DFT results

| compound | symmetry | system | method | result |
|---|---|---|---|---|
| BaRhSi | P213 | -3% biaxial strain in the (110) plane | DFT (r2SCAN) | mass density 6.212 g/cm3; average distance from each atom to its closest neighbor 2.558 Å; shortest Si–neighbor distance in the first coordination shell 2.339 Å; maximum first-shell Si–neighbour separation r_max 2.389 Å; out-of-plane strain normal to (110) 4.126 % |
| rhombohedral CsO₃Ru | No. 166 | - | DFT (r2SCAN) | mass density 5.469 g/cm3; average distance from each atom to its closest neighbor 2.162 Å; unit-cell edge length a 5.433 Å; lattice constant c 20.09 Å; average nearest-neighbor distance at the 9-coordinate Cs site 3.155 Å |
| orthorhombic SiTi₅ | No. 65 | under 5 GPa | DFT (r2SCAN) | mass density 4.757 g/cm3; average distance from each atom to its closest neighbor 2.704 Å; min. NN distance for Ti 2.703 Å |
| cubic AlCo₇ | No. 225 | (001) plane strained biaxially by +1.5% | DFT (PBEsol) | mass density 8.527 g/cm3; average distance from each atom to its closest neighbor 2.460 Å; shortest Al–neighbor distance in the first coordination shell 2.460 Å; maximum first-shell Al–neighbour separation r_max 2.502 Å; out-of-plane strain normal to (001) -1.980 % |